| formula | symmetry | system | method | remark | formation energy [eV] |
|---|---|---|---|---|---|
| MnCoPt6 | P4/mmm | neutral Co vacancy, 32-atom cell, from the pure elements | PBEsol | not the ground state | 0.75 |